{"compound": "clean Ge(001)-(2×1)", "system": "reaction H2O(g) → OH* + H* (dissociative adsorption; OH goes to the Sn atom and H to the Ge atom) at neighbouring atoms of two dimers in one row (bare Ge and bare Sn), 2.56 nm² cell", "method": "r2SCAN+rVV10", "ZPE(TS) − ZPE(adsorbed state) [eV]": -0.17, "ΔE_ZPE of the TS with respect to the separated reactants [eV]": -0.08, "ΔE_ZPE of adsorption, prior to reaction [eV]": 0.09, "change in the product's energy relative to the separated reactants on including ZPE [eV]": -0.03}
{"compound": "amorphous InGaZnO_x (In/Ga/Zn molar ratio 1/3/6)", "system": "Zn atom (bonded to 4 O; to 5 O without the defect; 3.51 Å from the defect) at an O vacancy with one H 4.2 Å away (charge -1; as H on metal; the missing O was bonded to 1 Ga and 3 Zn; the metals nearest to the vacant site are Zn at 1.4 Å, Zn at 1.4 Å, Zn at 1.6 Å, Zn at 3.4 Å and Zn at 3.4 Å)", "method": "r²SCAN", "remark": "not checked against measurements; a learned potential made the glass; metals trap two of the electrons, and in HSE06 such forms are almost never as stable as charge +1; without the cell's charged background, about 0.2 eV higher per unit of positive charge; with the core hole its sign may differ", "ΔEB(Zn 1s, initial state) with respect to the pristine-film Zn average [eV]": 0.15, "defect-induced initial-state shift in the Zn 1s binding energy of the same atom [eV]": 0.13}